With HSE, we obtain for C on O's site with added H near the interface of amorphous Al2O3 on amorphous InGaZnO4 (0.1 Å into the amorphous InGaZnO4 from interface 2) (remark: one site in one model; the passivant doesn't stay bonded at the defect) a total spin magnetization in charge state +5 of 0.00 μB.
With r2SCAN+rVV10, we obtain for the reaction Hf(THF)2* + 4 F* → Hf vacancy + HfF4(THF)2(g) at a top Hf atom (originally bonded to 6 F) on HfF4(100) (1.52 nm² cell) (remark: not checked against measurements) an energy to desorb the etch product of 4.42 eV.
With HSE06 at r2SCAN's lattice, we obtain for a pair made of C at the As position and H at an interstitial site in cubic BAs [F4̄3m] (charge 0, C3v symmetry, local vibrational mode: the 2nd highest of 9, shared by the defect's H and C, 2-fold degenerate) a harmonic wavenumber for a supercell of 64 lattice sites with single-k-point sampling of 793 1/cm.
Calculations on an O atom (bonded to 4 In at 2.18 to 2.28 Å) in non-crystalline In₂O₃ (undefected host, quenched structure no. 7) with r2SCAN with semicore states (remark: such values missed their lab check; a learned potential made the glass) yield a ¹⁷O QCC (C_Q) of 2.09 MHz.
Calculations on the band of the O-H stretch of hydrogen-bonded OH bonded to Si (one mode per cell) at the reacting site before the step Hf-O-H* + SiMe3(NMe2) → Hf-O-SiMe3* + HNMe2 (earlier: HfCl4 binds at O-H and loses Cl as HCl, then H2O replaces the grafted group's Cl with OH, releasing HCl (three times)) on α-cristobalite SiO₂(101) surface with 4.9 single silanol groups per nm² (1.6 nm² surface cell) with r2SCAN+rVV10 (remark: such values missed their lab check in r2SCAN+rVV10; rough for a hydrogen-bonded group) yield a 0→1 transition wavenumber (Morse oscillator estimate) of 3067 1/cm.
With HISS, we obtain for an O interstitial in ZrHfO₄ [Pc] (N↑ − N↓ equivalent to 0 μB at q = +2 and 1 μB at q = +1, higher-lying local minimum at q = +1) (remark: one charge is never the lowest (negative U)) a configuration coordinate displacement ΔQ for the +2/+1 transition of 3.80 amu^½ Å and a maximum atomic displacement between charge states +2 and +1 of 0.48 Å.
With harmonic transition-state theory on RPBE//rev-vdW-DF2, we obtain for the surface reaction CO(a) → C(a) + O(a) on the Rh(100) facet a base-10 logarithm of the forward reaction rate constant in s⁻¹ at 200 °C of -11.9, a base-10 logarithm of the forward reaction rate constant in s⁻¹ at 300 °C of -7.7, a base-10 logarithm of the forward reaction rate constant in s⁻¹ at 400 °C of -4.8, a 300 °C reverse rate constant per site at unit coverages, log10(k/s⁻¹) of -2.0 and a reactive sticking coefficient at 300 °C (log10) of -9.4.
With r²SCAN, we obtain for a Zn atom (bonded to 4 O; 3.82 Å from the defect) at an O vacancy with one H 4.0 Å away (charge -1; as H on metal; the missing O was bonded to 2 Ga and 2 Zn; the metals nearest to the vacant site are Ga at 1.3 Å, Zn at 1.8 Å, Zn at 2.1 Å, Zn at 3.2 Å and Zn at 3.4 Å) in a-GaZnO (Ga:Zn = 1:1) (remark: not checked against measurements; a learned potential made the glass; metals trap two of the electrons; without the cell's charged background, about 0.2 eV higher per unit of positive charge; with the core hole its sign may differ) a Zn 1s binding energy shift in the initial-state approximation, relative to the Zn mean in the pristine film of -0.05 eV and a defect-induced initial-state shift in the Zn 1s binding energy of the same atom of 0.07 eV.